Simulation summary

Compound, Case, Theory, Remark, Energy of the final state relative to the neutral dangling bond alone and H2O in the gas [eV]
a Ga dangling bond (backed by three N) near the interface of SiO2 on the polar faces of Al0.25Ga0.75N, "0.6 Å into the Al0.25Ga0.75N from interface 1, the metal face, (0001), of Al0.25Ga0.75N against SiO2, total charge 0, reaction: among the atoms of Ga• + H2O, a step that breaks Ga-O and O-H and forms Al-O, Ga-H, Ga-O and Ga-O", r2SCAN, one path at one site in one model; may include a change elsewhere in the stack; the products have a lower arrangement; not checked against measurements, 0.04